Calculated properties

Compound	Space group	Case	Theory	Remark	Result
K₂H₂MnOF₅	P2₁/m	-	mBEEF	not the ground state	max. atomic spin moment ms 3.736 μ_B
Cu₂ScO₄	I4₁/a	-	DFT (r2SCAN)	-	N(E) within ~0.4 eV of EF 0.254 states/eV per atom; spin polarization near the Fermi level 89.51 %; max. atomic spin moment ms 0.340 μ_B
AuBaO₂	C2/m	-	MACE-MPA-0 (machine-learned potential)	-	V/N 23.9 Å^3/atom
WNbS₃Se	P3m1	neutral vacancy on the Se sublattice (site 1 of 2), supercell size: 48 atoms	DFT (r2SCAN)	doubtful: the cells may differ in a second way, such as a distortion that only some of them made, so their differences needn't come from the stated change	N(E) within ~0.4 eV of EF 0.390 states/eV per atom
Ni3Sn-type InTi₃	-	substitutional Ge impurity at the Ti site, 1 of 18 replaced	DFT (PBEsol)	-	ΔE_sub -0.37 eV
Sn₂Mn	I4/mcm	substitutional Be impurity at the Sn site, 1 of 16 replaced	r2SCAN+rVV10	-	N(E) within ~0.4 eV of EF 0.574 states/eV per atom; spin polarization near the Fermi level -27.46 %; cell spin magnetic moment 24.25 μ_B; max. atomic spin moment ms 3.406 μ_B
Ti₃HfN	Pmn2₁	neutral vacancy on the Ti sublattice (13-fold site), supercell size: 30 atoms	hybrid DFT (HSE06)	-	N(E) within ~0.4 eV of EF 0.523 states/eV per atom
Al₃AuCa₃Ge₂	P31m	substitutional Zn impurity at the Al site, 1 of 9 replaced	DFT (PBEsol)	-	ΔE_sub 0.09 eV
SnTiS₃Se	Pm	ultrathin sheet, 1-layer	rVV10	-	E_f -0.78 eV atom⁻¹
Ca₂RhGeSn	C2/m	-	PET-MAD-S 1.6 (machine-learned potential)	-	bulk elastic modulus 57 GPa
LaBaS₂F(100) surface	P4/nmm	6.3 Å thick layer	HSEsol	-	calculated band-gap energy 1.18 eV
V₂UO₆	P3̄1m	substitutional Ga impurity at the vanadium site, 1 of 6 replaced	DFT (PBEsol)	-	cell spin magnetic moment 10 μ_B; max. atomic spin moment ms 1.042 μ_B
MgRhNiIn	F-43m	-	vdW-DF3-opt2	-	N(E) within ~0.4 eV of EF 0.449 states/eV per atom
GaBaGeH(112̄0) surface	P3m1	6.5 Å thick layer	DFT (PBEsol)	-	calculated band-gap energy 0.00 eV
Cd2SnBr6	C2/m	-	HSE06+D3	-	calculated band-gap energy 3.11 eV
MoZnF₆	C2/m	ultrathin sheet, 1-layer	DFT-LDA	-	E_vac − EF 6.18 eV
2H-AlCuO₂	P6₃/mmc	substitutional P impurity at the Al site, 1 of 8 replaced	DFT (r2SCAN)	-	calculated maximum bandgap in the neighbourhood of the Fermi energy 1.224 eV; calculated gap between the highest occupied and lowest unoccupied levels 1.224 eV
InNiBi	F-43m	(110) surface, 11.2 Å film	DFT (PBEsol)	-	E_vac − EF 4.28 eV
rutile GeO₂	P4₂/mnm	substitutional Co impurity at the Ge site, 1 of 8 replaced	r2SCAN+rVV10	-	cell spin magnetic moment 1 μ_B; max. atomic spin moment ms 0.770 μ_B
Li₄OBr₂(100) surface	I4/mmm	9.7 Å thick layer	hybrid DFT (HSE06)	-	mean nearest-neighbour (NN) spacing 2.130 Å; vertical distance between the film's topmost and bottommost nuclei 7.948 Å; min. internuclear distance 1.856 Å
Au5Cu6Zn	Immm	(001) surface, 5.9 Å film	AM05	doubtful: it includes the strain energy of another functional's geometry	surface energy γ 1.64 J/m^2
Al₄Pt₂Ru(0001) surface	R3̄m	13.7 Å thick layer	DFT (r2SCAN)	-	calculated band-gap energy 0.00 eV
VMnRbBr₆	P312	neutral vacancy on the Br sublattice, supercell size: 27 atoms	DFT (r2SCAN)	-	spin polarization near the Fermi level 100 %; cell spin magnetic moment 22 μ_B; max. atomic spin moment ms 4.591 μ_B
CdGa5Al5O16	Cm	neutral Ga vacancy (site 1 of 4), 27-atom cell, from the pure elements	DFT (PBEsol)	-	formation energy 8.80 eV